Simulation summary

N_i in tetragonal ruthenium oxide in P42/mnm (N on the O site with the host atom pushed off it, p(N2) = 1 bar, assuming no compound formation) was studied in PBEsol on rescaled r²SCAN geometries (remark: not checked against measurements; run without spin, though r2SCAN would give the crystal moments), where its log10 of the equilibrium concentration of dissolved N in atoms per host atom at 100 °C equals -52.8, its log10 of the equilibrium concentration of dissolved N in atoms per host atom at 400 °C equals -31.1 and its log10 of the equilibrium concentration of dissolved N in atoms per host atom at 800 °C equals -20.9. Within PBEsol on rescaled r²SCAN geometries, N_i in cubic RuTi in Pm-3m (N2 partial pressure of 1 bar, provided no compound precipitates) (remark: not checked against measurements) is found to have a log10 of the equilibrium concentration of dissolved N in atoms per host atom at 800 °C of -2.3.